Calculated properties

| formula | space group | case | functional | remark | result |
|---|---|---|---|---|---|
| alpha-Si₃N₄ | P31c | Br substituting for N, Wyckoff position 6c, coordinated by 3 Si at an average distance of 1.73 Å | HSE06 hybrid DFT | a charge may not be stable; the carriers may be the host's own; the host's gap may be too narrow | E(-2/-3) - E_VBM 5.80 eV; E_CBM - E(-2/-3) 0.34 eV; E(-3/-4) - E_VBM 6.00 eV; E_CBM - E(-3/-4) 0.13 eV |
| 4H-SiC | - | Ca substituting for Si, at the k site of Si, total magnetic moment 2 μ_B for q = 0 and 1 μ_B for q = -1 | DD-r2SCAN | the spin is unsure | E(0/-1) - E_VBM 1.26 eV; E_CBM - E(0/-1) 2.24 eV |
| ordered InAs₀.₂₅P₀.₇₅ | P4̄3m | H at an interstitial site, ordered phase of the alloy | HSE06 hybrid DFT | a charge may not be stable; a lower state may be missing | E(+1/-1) - E_VBM 1.12 eV; E_CBM - E(+1/-1) 0.03 eV |
| sapphire (Al₂O₃) | - | Cu substituting for Al, most stable configuration of each charge state | r2SCAN meta-GGA | not checked against measurements | E(-1/-2) - E_VBM 4.31 eV; pressure coefficient of ε(-1/-2) − EV 26 meV/GPa; pressure dependence of the (-1/-2) level depth below EC, d(EC − ET)/dP 24 meV/GPa |
| ferroelectric orthorhombic HfO₂ | - | Sr substituting for Hf | r2SCAN with HSE06 band edges + a polaron self-interaction correction | the host's gap may be too narrow; the carriers probably lie mostly on the host's atoms | E(-1/-2) - E_VBM 1.31 eV; E_CBM - E(-1/-2) 4.77 eV |
| W adsorbed on free-standing single-layer 2H-MoTe₂ | - | - | r2SCAN+rVV10 + spin-orbit coupling | the same atoms are lower as another defect; such values missed their lab check | E(+1/0) - E_VBM 0.17 eV; E_CBM - E(+1/0) 0.87 eV; charge-state transition energy E(+1/0) on the absolute vacuum scale -4.78 eV; E(0/-1) - E_VBM 1.28 eV; E_CBM - E(0/-1) -0.24 eV; charge-state transition energy E(0/-1) on the absolute vacuum scale -3.67 eV |
| ZrO2 | Pca21 | Se on O's site, on the 4a site with 3 Zr + 1 O neighbours at a mean 2.23 Å | HSE06 hybrid DFT | the host's gap may be too narrow | E(+4/+2) - E_VBM 1.44 eV; E_CBM - E(+4/+2) 4.09 eV; E(+2/0) - E_VBM 2.17 eV; E_CBM - E(+2/0) 3.36 eV |
| tetragonal TiPbO₃ | P4mm | Cl substituting for O, site 1b, first coordination shell 1 × Ti, average site–Ti distance 1.76 Å | DD-RSH-CAM | this method missed its lab check | E(+1/0) - E_VBM 2.33 eV; E_CBM - E(+1/0) 1.55 eV |